DFT results

GGA-PBEsol predicts that a neutral Ga vacancy (site 4 of 4) in Ga2AlAs3 (P1) (24-atom cell, from the pure elements) (remark: doubtful) has a formation energy E_f of 3.3 eV.
LDA gives neutral antisite selenium on the tellurium sublattice (Se(Te)) in WMoSe₃Te (P3m1, No. 156) (24-atom supercell, referenced to the pure elements) (remark: doubtful: it includes the strain energy of another functional's geometry) a formation energy E_f of -0.7 eV.
r2SCAN+D3(BJ)-ATM gives a neutral niobium vacancy (V(Nb)) in anti-NiAs-type niobium(III) nitride (nitrogen-rich, 36 atoms/cell) a formation energy E_f of -0.2 eV.
PET-OMAD-S (machine-learned potential) predicts that a neutral silicon vacancy (V(Si)) (site 4 of 4) in TaSiC₂ (P3m1, No. 156) (48-atom supercell, referenced to the pure elements) has a formation energy E_f of 7.3 eV.
GGA-PBEsol predicts that neutral antisite germanium on the tin sublattice (Ge(Sn)) in ordered Sn₀.₂₅Si₀.₂₅Ge₀.₅ (P-4m2, No. 115) (32-atom supercell, referenced to the pure elements) has a formation energy E_f of -0.1 eV.
LDA gives a neutral Ge vacancy (4-fold site) in Ge2SiN4 (Imma) (28-atom cell, from the pure elements) (remark: doubtful: it includes the strain energy of another functional's geometry) a formation energy E_f of 7.9 eV.
MACE-MPA-0 (machine-learned potential) gives a neutral magnesium vacancy (V(Mg)) in MgY₂Ge₂ (P4/mbm, No. 127) (30-atom supercell, referenced to the pure elements) a formation energy E_f of 1.3 eV.
GGA-PBEsol predicts that a neutral oxygen vacancy (V(O)) in tetragonal zirconium(IV) oxide (zirconium-rich, 48 atoms/cell) has a formation energy E_f of 0.6 eV.
PET-MAD-S 1.6 (machine-learned potential) gives a neutral P-on-Ru antisite in ScRuP (P-62m) (27-atom cell, from the pure elements) a formation energy E_f of 1.1 eV.
r²SCAN predicts that a neutral carbon interstitial (Cᵢ) in MnP-type iron(III) phosphide (iron-rich, 32 atoms/cell) (remark: doubtful: it includes the strain energy of another functional's geometry) has a formation energy E_f of 4.7 eV.
PET-MAD-S 1.6+D3(BJ) (machine-learned potential) gives a neutral selenium vacancy (V(Se)) (site 4 of 4) in Mo₄S₃Se₄Te (Cm, No. 8) (24-atom supercell, referenced to the pure elements) a formation energy E_f of 2.9 eV.
GGA-PBE gives a neutral cadmium vacancy (V(Cd)) (next to 4 Te) in Cd₃SeTe₂ (I-4m2, No. 119) (30-atom supercell, referenced to the pure elements) (remark: doubtful: it includes the strain energy of another functional's geometry) a formation energy E_f of 2.0 eV.
GGA-PBE predicts that a neutral silicon vacancy (V(Si)) (next to 5 Si and 5 Ta) in Ta₃Ge₂Si₄ (C2, No. 5) (27-atom supercell, referenced to the pure elements) has a formation energy E_f of 2.1 eV.
SevenNet-l3i5 (machine-learned potential) predicts that a neutral antimony vacancy (V(Sb)) in SrCuSb (P6₃/mmc, No. 194) (24-atom supercell, referenced to the pure elements) has a formation energy E_f of 2.6 eV.
GGA-PBE predicts that a neutral Ga interstitial in InGa3As2Sb2 (Pm) (32-atom cell, from the pure elements) has a formation energy E_f of 1.2 eV.
SevenNet-l3i5 (machine-learned potential) predicts that a neutral nitrogen vacancy (V(N)) (next to 6 Hf) in ordered Hf₀.₇₅Zr₀.₂₅N (Pm-3m, No. 221) (32-atom supercell, referenced to the pure elements) has a formation energy E_f of 3.0 eV.
GGA-PBEsol predicts that a neutral hydrogen interstitial (Hᵢ) in Nb₂CuAl (Pmmm, No. 47) (32-atom supercell, referenced to the pure elements) has a formation energy E_f of -0.5 eV.
PET-OMat-S (machine-learned potential) gives a neutral carbon interstitial (Cᵢ) in HfZr₂TiN₄ (R3m, No. 160) (32-atom supercell, referenced to the pure elements) a formation energy E_f of 4.4 eV.
r²SCAN predicts that a neutral scandium vacancy (V(Sc)) (site 2 of 3) in ordered Sc₀.₅In₀.₅N (P3m1, No. 156) (36-atom supercell, referenced to the pure elements) has a formation energy E_f of 9.6 eV.
LDA gives a neutral indium vacancy (V(In)) in ordered In₀.₅Al₁.₅O₃ (R3, No. 146) (40-atom supercell, referenced to the pure elements) (remark: doubtful: it includes the strain energy of another functional's geometry) a formation energy E_f of 8.2 eV.
PET-OMAD-S (machine-learned potential) predicts that a neutral Hf vacancy in HfZrC2 (Pmmn) (32-atom cell, from the pure elements) has a formation energy E_f of 9.4 eV.
AM05 gives a neutral manganese vacancy (V(Mn)) in AlB2-type manganese diboride (boron-rich, 24 atoms/cell) (remark: doubtful: it includes the strain energy of another functional's geometry) a formation energy E_f of 0.8 eV.
PET-OMat-S (machine-learned potential) predicts that a neutral nitrogen vacancy (V(N)) in rock-salt protactinium mononitride (protactinium-rich, 32 atoms/cell) has a formation energy E_f of 1.1 eV.
GGA-PBEsol predicts that a neutral N vacancy (next to 3 Ga and 1 In) in Ga6InAlN8 (P-42m) (32-atom cell, from the pure elements) has a formation energy E_f of 3.0 eV.